Calculated properties

Within HSE06, Pb2GeSn (P3m1) is found to have a C33 of 71.17 GPa, a C44 of 16.89 GPa, a νH of 0.292, a longitudinal sound speed in the polycrystalline material of 2.944 km s⁻¹, an isotropic aggregate VS of 1.596 km s⁻¹ and an elastic-constant Debye temperature TD of 162.1 K. Within PBEsol, tetragonal AlZrSc (P4/nmm, tetragonal) is found to have a C33 of 123.1 GPa, a C44 of 67.29 GPa, a direction-averaged ωp of 2.974 eV, a ħω_p,ab of 3.416 eV, a free-carrier plasma energy in the c direction of 1.786 eV and a ρ0λ averaged over transport directions of 19.37 10⁻¹⁶ Ω m². In the lab, CuGaSe2 (chalcopyrite, I-42d) at ambient pressure shows a Debye temperature of 275 K. Within PBEsol, chalcopyrite CuGaSe2 (I-42d) (at 0.5 GPa) is found to have a C33 of 97.84 GPa, a C44 of 42.05 GPa, a νH of 0.316, a longitudinal sound speed in the polycrystalline material of 4.488 km s⁻¹, an isotropic aggregate VS of 2.330 km s⁻¹ and an elastic-constant Debye temperature TD of 279.7 K. tetragonal Ru₅NiPt₂ (I4/mmm, tetragonal) was studied in PBEsol, where its C33 equals 457.6 GPa, its C44 equals 207.1 GPa, its νH equals 0.275, its longitudinal sound speed in the polycrystalline material equals 6.033 km s⁻¹, its isotropic aggregate VS equals 3.359 km s⁻¹ and its elastic-constant Debye temperature TD equals 468.6 K. rhombohedral Mo₃Ta₂ (R-3m, rhombohedral) was studied in HSE06, where its C33 equals 340.4 GPa, its C44 equals 137.3 GPa, its νH equals 0.313, its longitudinal sound speed in the polycrystalline material equals 5.519 km s⁻¹, its isotropic aggregate VS equals 2.878 km s⁻¹ and its elastic-constant Debye temperature TD equals 377.8 K. V8Pt (I4/mmm) was studied in PBEsol, where its C33 equals 297.2 GPa, its C44 equals 59.77 GPa, its νH equals 0.352, its longitudinal sound speed in the polycrystalline material equals 6.042 km s⁻¹, its isotropic aggregate VS equals 2.885 km s⁻¹ and its elastic-constant Debye temperature TD equals 409.8 K. Within PBEsol, trigonal Sn₆SiC (P3m1, trigonal) is found to have a C33 of 112.2 GPa, a C44 of 21.65 GPa, a νH of 0.320, a HV (empirical estimate) of 3.185 GPa, a longitudinal sound speed in the polycrystalline material of 3.769 km s⁻¹ and an isotropic aggregate VS of 1.939 km s⁻¹. tetragonal Sn₄CuNi (P4/mmm, tetragonal) was studied in HSE12s, where its C33 equals 118.2 GPa, its C44 equals 20.82 GPa, its νH equals 0.378, its longitudinal sound speed in the polycrystalline material equals 3.665 km s⁻¹, its isotropic aggregate VS equals 1.625 km s⁻¹ and its elastic-constant Debye temperature TD equals 197.5 K. Within SOGGA, tetragonal CdK₂Cl₂Br₂ (I4/mmm, tetragonal) is found to have a C33 of 36.23 GPa, a C44 of 4.90 GPa, a νH of 0.329, a longitudinal sound speed in the polycrystalline material of 3.157 km s⁻¹, an isotropic aggregate VS of 1.594 km s⁻¹ and an elastic-constant Debye temperature TD of 169.6 K. Within PBEsol+U, AgZnPO4 (I-4) is found to have a C33 of 91.11 GPa, a C44 of 22.55 GPa, a νH of 0.394, a longitudinal sound speed in the polycrystalline material of 4.823 km s⁻¹, an isotropic aggregate VS of 2.015 km s⁻¹ and an elastic-constant Debye temperature TD of 281.1 K. Within PBEsol, tetragonal AlNiSrGe₂ (I4mm, tetragonal) is found to have a C33 of 139.0 GPa, a C44 of 46.50 GPa, a direction-averaged ωp of 4.532 eV, a ħω_p,ab of 4.356 eV, a free-carrier plasma energy in the c direction of 4.865 eV and a ρ0λ averaged over transport directions of 17.38 10⁻¹⁶ Ω m². Within HSE06, trigonal Pb₄Si₃C (P3m1, trigonal) is found to have a C33 of 126.7 GPa, a C44 of 26.41 GPa, a νH of 0.258, a longitudinal sound speed in the polycrystalline material of 3.669 km s⁻¹, an isotropic aggregate VS of 2.095 km s⁻¹ and an elastic-constant Debye temperature TD of 231.9 K. HfSnTe4 (P3m1) was studied in rVV10, where its C33 equals 30.15 GPa, its C44 equals 4.62 GPa and its νH equals 0.347. Within PBEsol, K2CoO2F (P-3m1) is found to have a C33 of 203.7 GPa, a C44 of 56.75 GPa, a νH of 0.258, a longitudinal sound speed in the polycrystalline material of 6.554 km s⁻¹, an isotropic aggregate VS of 3.744 km s⁻¹ and an elastic-constant Debye temperature TD of 535.2 K. LaAlIn2O6 (R-3) was studied in PBEsol, where its C33 equals 203.5 GPa, its C44 equals 46.81 GPa, its νH equals 0.297, its longitudinal sound speed in the polycrystalline material equals 6.017 km s⁻¹, its isotropic aggregate VS equals 3.235 km s⁻¹ and its elastic-constant Debye temperature TD equals 448.3 K. Within PBEsol, rhombohedral Zn₃Cd₂Se₂Te₃ (R3m, rhombohedral) is found to have a C33 of 91.99 GPa, a C44 of 15.99 GPa, a νH of 0.329, a longitudinal sound speed in the polycrystalline material of 3.640 km s⁻¹, an isotropic aggregate VS of 1.839 km s⁻¹ and an elastic-constant Debye temperature TD of 202.2 K. trigonal PtNb₂S₄Se₂ (P3m1, trigonal) was studied in rVV10, where its C33 equals 46.14 GPa, its C44 equals 14.42 GPa and its νH equals 0.256. tetragonal Ru₃Zr₅ (P4/mmm, tetragonal) was studied in PBEsol, where its C33 equals 236.7 GPa, its C44 equals 67.97 GPa, its νH equals 0.308, its longitudinal sound speed in the polycrystalline material equals 5.409 km s⁻¹, its isotropic aggregate VS equals 2.851 km s⁻¹ and its elastic-constant Debye temperature TD equals 361.8 K. trigonal SnTaZrSe₆ (P3m1, trigonal) was studied in rVV10, where its C33 equals 44.45 GPa, its C44 equals 10.53 GPa and its νH equals 0.258. tetragonal B₃N₂P (I-4m2, tetragonal) was studied in GFN1-xTB (tight binding), where its C33 equals 535.2 GPa, its C44 equals 264.1 GPa, its νH equals 0.173, its HV (empirical estimate) equals 34.91 GPa, its longitudinal sound speed in the polycrystalline material equals 13.43 km s⁻¹ and its isotropic aggregate VS equals 8.442 km s⁻¹. tetragonal InLa₂Ge (P4/mmm, tetragonal) was studied in HSE06, where its C33 equals 74.77 GPa, its C44 equals 22.44 GPa, its νH equals 0.299, its longitudinal sound speed in the polycrystalline material equals 3.677 km s⁻¹, its isotropic aggregate VS equals 1.969 km s⁻¹ and its elastic-constant Debye temperature TD equals 215.2 K. Within PBEsol, TiNbMoP3 (R3) is found to have a C33 of 410.4 GPa, a C44 of 195.9 GPa, a νH of 0.233, a longitudinal sound speed in the polycrystalline material of 7.667 km s⁻¹, an isotropic aggregate VS of 4.522 km s⁻¹ and an elastic-constant Debye temperature TD of 607.4 K. SrCdSi (P63/mmc) was studied in PBEsol, where its C33 equals 48.39 GPa, its C44 equals 34.05 GPa, its νH equals 0.211, its longitudinal sound speed in the polycrystalline material equals 4.327 km s⁻¹, its isotropic aggregate VS equals 2.619 km s⁻¹ and its elastic-constant Debye temperature TD equals 292.7 K. Within PBEsol, tetragonal InZr₃Hf₂ (P4/mmm, tetragonal) is found to have a C33 of 142.2 GPa, a C44 of 62.35 GPa, a direction-averaged ωp of 4.279 eV, a ħω_p,ab of 4.617 eV, a free-carrier plasma energy in the c direction of 3.508 eV and a ρ0λ averaged over transport directions of 10.64 10⁻¹⁶ Ω m². rhombohedral LiNaCsSb (R3m, rhombohedral) was studied in PBEsol, where its C33 equals 21.15 GPa, its C44 equals 1.89 GPa and its νH equals 0.288. W2Rh2CuAl3 (P4mm) was studied in PBEsol, where its C33 equals 328.3 GPa, its C44 equals 112.2 GPa and its νH equals 0.295. Within PBEsol, tetragonal NiBa₃O₄ (I4/mmm, tetragonal) is found to have a C33 of 115.8 GPa, a C44 of 18.05 GPa, a νH of 0.322, a longitudinal sound speed in the polycrystalline material of 4.646 km s⁻¹, an isotropic aggregate VS of 2.382 km s⁻¹ and an elastic-constant Debye temperature TD of 310.5 K. Within HSE06, trigonal ZrLiKF₆ (P312, trigonal) is found to have a C33 of 32.42 GPa, a C44 of 12.40 GPa, a νH of 0.293, a longitudinal sound speed in the polycrystalline material of 3.836 km s⁻¹, an isotropic aggregate VS of 2.077 km s⁻¹ and an elastic-constant Debye temperature TD of 271.6 K. Within PBEsol, tetragonal SnNiLa (P4/nmm, tetragonal) is found to have a C33 of 90.85 GPa, a C44 of 5.69 GPa, a direction-averaged ωp of 4.164 eV, a ħω_p,ab of 4.447 eV, a free-carrier plasma energy in the c direction of 3.528 eV and a ρ0λ averaged over transport directions of 14.26 10⁻¹⁶ Ω m². tetragonal CaLiBN₂ (I-4m2, tetragonal) was studied in N12, where its C33 equals 101.4 GPa, its C44 equals 6.46 GPa, its νH equals 0.405, its longitudinal sound speed in the polycrystalline material equals 6.801 km s⁻¹, its isotropic aggregate VS equals 2.715 km s⁻¹ and its elastic-constant Debye temperature TD equals 365.6 K. trigonal GaSiSb (P-3m1, trigonal) was studied in LDA, where its C33 equals 142.9 GPa, its C44 equals 36.31 GPa, its νH equals 0.251, its HV (empirical estimate) equals 5.803 GPa, its longitudinal sound speed in the polycrystalline material equals 4.863 km s⁻¹ and its isotropic aggregate VS equals 2.806 km s⁻¹. Within PBEsol, VW7 (P4/mmm) is found to have a C33 of 533.4 GPa, a C44 of 138.5 GPa, a νH of 0.295, a longitudinal sound speed in the polycrystalline material of 5.288 km s⁻¹, an isotropic aggregate VS of 2.853 km s⁻¹ and an elastic-constant Debye temperature TD of 381.6 K.